Simulation summary

r²SCAN run on rhombohedral germanium monoarsenide [R3m] finished: bulk elastic modulus = 37 GPa